Calculated properties

PBEsol (partly with r²SCAN force constants) + T-matrix gives B-site As (As_B) in zincblende boron phosphide in F-43m, No. 216 (net charge +2 e) (remark: not checked against measurements; from a small supercell, whose images affect the defect strongly) a resonant frequency of phonon–defect scattering of 4.7 THz.